Simulation summary

trigonal Nb<sub>8</sub>CN<sub>3</sub> (P-3m1, trigonal) was studied in r2SCAN+SOC, where its density of states within about 0.4 eV of the Fermi energy equals 0.414 states/eV per atom.
Within r2SCAN, the (110) surface of Au8Sb (I4/mmm) (12.6 Å film) is found to have an electron work function of 4.98 eV.
monoclinic Mn<sub>2</sub>Co<sub>4</sub>AlSi (C2/m, monoclinic) was studied in PBEsol, where its atomic volume equals 10.9 Å³ per atom.
An Ag-for-Cd substitution in tetragonal Yb<sub>2</sub>CdS<sub>4</sub> (I4<sub>1</sub>/amd, tetragonal) (sublattice concentration 1/4) was studied in HSE06, where its density of states within about 0.4 eV of the Fermi energy equals 0.630 states/eV per atom.
A Cl-for-Se substitution (site 3 of 7) in trigonal In<sub>2</sub>Ga<sub>6</sub>Se<sub>7</sub>S (P3m1, trigonal) (sublattice concentration 1/21) was studied in PET-OMat-S+D3(BJ) (machine-learned potential), where its energy of substitution equals 0.07 eV.
Within PBEsol, orthorhombic Zn<sub>6</sub>S<sub>5</sub>Se (C222, orthorhombic) is found to have a heat of formation of -0.80 eV atom⁻¹.
tetragonal KReClF<sub>5</sub> (I4mm, tetragonal) was studied in r2SCAN, where its atomic volume equals 24.9 Å³ per atom.
Within PBEsol, the (10-10) trigonal Co<sub>4</sub>Pd surface (P-3m1, trigonal) (8.8 Å thick) is found to have a density of states within about 0.2 eV of the Fermi energy of 1.001 states/eV per atom, a spin polarization near the Fermi level of -70.01 % and a maximum spin magnetic moment on a single atom of 1.899 μB.
Within LDA, a neutral native Mo interstitial in orthorhombic WMo<sub>2</sub>VSe<sub>8</sub> (Pmm2, orthorhombic) (24-site supercell) (remark: doubtful: the cells may differ in a second way, such as a distortion that only some of them made, so their differences needn't come from the stated change) is found to have a density of states within about 0.4 eV of the Fermi energy of 0.263 states/eV per atom.
Within SCAN, monoclinic CsKAcBiTe<sub>4</sub> (P2/m, monoclinic) is found to have an atomic volume of 42.4 Å³ per atom.
hexagonal TaW<sub>3</sub>N<sub>4</sub> (P-6m2, hexagonal) was studied in r2SCAN, where its density of states within about 0.4 eV of the Fermi energy equals 0.425 states/eV per atom.
Within HSE06, orthorhombic K<sub>2</sub>NaLiAg<sub>4</sub>I<sub>8</sub> (P222, orthorhombic) (remark: doubtful: it includes the strain energy of another functional's geometry) is found to have an excess enthalpy over a mechanical mixture of I222 KLiAg<sub>2</sub>I<sub>4</sub> and I222 KNaAg<sub>2</sub>I<sub>4</sub> of 4.425 meV per atom.
A (10-10) film of MgSc3In2 (about 9 Å thick ({211} on the underlying cubic axes), with Al for the outermost In) was studied in HSE06, where its density of states within about 0.2 eV of the Fermi energy equals 0.727 states/eV per atom.
Within BLYP, a neutral O vacancy (3-fold site) in La4Zr3O12 (R-3) (38-atom cell, from the pure elements) (remark: doubtful: it includes the strain energy of another functional's geometry) is found to have a ΔE<sub>f</sub> of 6.44 eV.
Within r2SCAN, the Mn_{Mg}⁰ defect (next to 12 Mg) in Mg14YMn (#187) (32-atom supercell) is found to have a density of states within about 0.4 eV of the Fermi energy of 0.503 states/eV per atom, a spin polarization near the Fermi level of -12.92 %, a total magnetic moment per cell of 13.28 μB and a maximum spin magnetic moment on a single atom of 4.202 μB.
Within HSE06, the (110) surface of ScAgCuIn (F-43m) (13.8 Å film) is found to have a density of states within about 0.2 eV of the Fermi energy of 0.386 states/eV per atom.
A neutral Y vacancy (site 1 of 2) in NaY2AgSe4 (P2/m) (32-atom cell) was studied in HLE17 (remark: doubtful: the moment doesn't fit the electron count, so bands are partly filled on this k-mesh), where its total magnetic moment per cell equals 2.454 μB and its maximum spin magnetic moment on a single atom equals 0.215 μB.
Within HSE06, the (100) tetragonal Ag<sub>2</sub>AlBO<sub>4</sub> surface (I-4, tetragonal) (12.0 Å thick) is found to have an EA of 3.70 eV.
Within LDA, the (10-11) rhombohedral Pd<sub>3</sub>Te<sub>4</sub> surface (R-3m, rhombohedral) (3.5 Å thick) (remark: doubtful: it includes the strain energy of another functional's geometry) is found to have a surface energy γ of 0.63 J/m².
trigonal Pb<sub>3</sub>P<sub>2</sub>Se<sub>6</sub> (P-3, trigonal) was studied in PET-OMAD-S (machine-learned potential), where its modulus of rigidity (Hill average) equals 9.29 GPa, its E<sub>VRH</sub> equals 25.56 GPa, its stiffness matrix element C11 equals 43.69 GPa, its stiffness matrix element C12 equals 30.61 GPa, its stiffness matrix element C13 equals 25.22 GPa and its stiffness matrix element C33 equals 59.76 GPa.
the (10-11) rhombohedral Nb<sub>6</sub>Cr<sub>7</sub> surface (R-3m, rhombohedral) (4.2 Å thick) was studied in PBEsol, where its surface energy γ equals 3.13 J/m².
Within r2SCAN, cubic ScVF<sub>6</sub> (Fm-3m, cubic) is found to have a unit-cell parameter a of 7.882 Å.
MoRu2Al (P4/mmm) was studied in PET-OMat-S (machine-learned potential), where its heat of formation equals -0.35 eV atom⁻¹.
Within PBEsol, orthorhombic RaSr<sub>3</sub>S<sub>4</sub> (Cmmm, orthorhombic) is found to have a modulus of rigidity (Hill average) of 30.32 GPa, an E<sub>VRH</sub> of 75.65 GPa and a Poisson's ratio (Voigt–Reuss–Hill average) of 0.248.